DFT results

crystal, system, functional, greatest force pulling the O back [eV/Å], rise of the O at the greatest force [Å], angle of its flight from the normal (as the O comes clear) [degrees], kinetic energy of its lateral motion (as the O comes clear) [eV], kinetic energy of the slab (as the O comes clear) [eV], largest displacement in the slab (as the O comes clear) [Å]
(111)-oriented aluminum with 4.8 × 10¹⁴ oxygen atoms/cm² added to its bare surface, "recoil ejection of O from the surface, kick along the outward normal to the O atom, which has 3 O-Al bonds to the surface and lies 0.01 Å below the highest atom, 0.83 nm² cell at 0 K, one trajectory after a recoil of 9.763 eV", r²SCAN molecular dynamics, 5.21, 0.89, 35, 0.11, 0.36, 1.70